Within r2SCAN+U, Cr1 F4 In2 in I4/mmm is found to have an absorption of a small sphere in water (400 to 700 nm) of 2.9 μm²/μm³ and an absorption of a small sphere in water (700 to 1350 nm) of 8.0 μm²/μm³. Within DFT (r2SCAN), Au12 Sr1 in I4/mmm is found to have an absorption of a small sphere in water (400 to 700 nm) of 27 μm²/μm³ and an absorption of a small sphere in water (700 to 1350 nm) of 3.6 μm²/μm³. Within DFT (r2SCAN), Sb1 Sn2 Zr8 in C2/m is found to have an absorption of a small sphere in water (400 to 700 nm) of 14 μm²/μm³ and an absorption of a small sphere in water (700 to 1350 nm) of 4.5 μm²/μm³. PrIrIn5 in P4/mmm was studied in DFT (r2SCAN), where its absorption of a small sphere in water (400 to 700 nm) equals 14 μm²/μm³ and its absorption of a small sphere in water (700 to 1350 nm) equals 5.6 μm²/μm³. Within DFT (r2SCAN), As4 Cl2 Cu4 La5 O4 in I4/mmm is found to have an absorption of a small sphere in water (400 to 700 nm) of 15 μm²/μm³ and an absorption of a small sphere in water (700 to 1350 nm) of 5.8 μm²/μm³. Within DFT (r2SCAN), Au2 La2 Pd15 in R-3m is found to have an absorption of a small sphere in water (400 to 700 nm) of 16 μm²/μm³ and an absorption of a small sphere in water (700 to 1350 nm) of 5.4 μm²/μm³. Within DFT (r2SCAN), Ag2 Au5 Ga1 in Pbam is found to have an absorption of a small sphere in water (400 to 700 nm) of 26 μm²/μm³ and an absorption of a small sphere in water (700 to 1350 nm) of 1.9 μm²/μm³. Within DFT (r2SCAN), Au2 Ge2 Nd1 in I4/mmm is found to have an absorption of a small sphere in water (400 to 700 nm) of 14 μm²/μm³ and an absorption of a small sphere in water (700 to 1350 nm) of 5.8 μm²/μm³. Within r2SCAN+rVV10, C1 La6 Te5 in C2/m is found to have an absorption of a small sphere in water (400 to 700 nm) of 8.7 μm²/μm³ and an absorption of a small sphere in water (700 to 1350 nm) of 17 μm²/μm³. Within DFT (r2SCAN), Cu2 Sn2 Th1 in P4/nmm is found to have an absorption of a small sphere in water (400 to 700 nm) of 14 μm²/μm³ and an absorption of a small sphere in water (700 to 1350 nm) of 4.8 μm²/μm³. Within DFT (r2SCAN), Ga8 La2 Pd1 in P4/mmm is found to have an absorption of a small sphere in water (400 to 700 nm) of 14 μm²/μm³ and an absorption of a small sphere in water (700 to 1350 nm) of 3.6 μm²/μm³. Within DFT (r2SCAN), Ba3 Bi1 Pd8 in R3m is found to have an absorption of a small sphere in water (400 to 700 nm) of 14 μm²/μm³ and an absorption of a small sphere in water (700 to 1350 nm) of 5.5 μm²/μm³. Within DFT (r2SCAN), Dy1 Zn12 in I4/mmm is found to have an absorption of a small sphere in water (400 to 700 nm) of 8.0 μm²/μm³ and an absorption of a small sphere in water (700 to 1350 nm) of 3.9 μm²/μm³. Al2 Ir1 Pt1 Sn2 Y3 in Amm2 was studied in DFT (r2SCAN), where its absorption of a small sphere in water (400 to 700 nm) equals 14 μm²/μm³ and its absorption of a small sphere in water (700 to 1350 nm) equals 5.9 μm²/μm³. Cu4 Si4 Y2 Zr1 in Immm was studied in DFT (r2SCAN), where its absorption of a small sphere in water (400 to 700 nm) equals 12 μm²/μm³ and its absorption of a small sphere in water (700 to 1350 nm) equals 5.6 μm²/μm³. Within DFT (r2SCAN), Nb3 S6 Sr1 in P6_3/mcm is found to have an absorption of a small sphere in water (400 to 700 nm) of 6.8 μm²/μm³ and an absorption of a small sphere in water (700 to 1350 nm) of 0.44 μm²/μm³.